DFT results

[HSE06 hybrid DFT] Ga4HgP4Se (Cm), point defect Sn(P) (site 1 of 4), 1 out of 12: substitution energy E_sub = 2.05 eV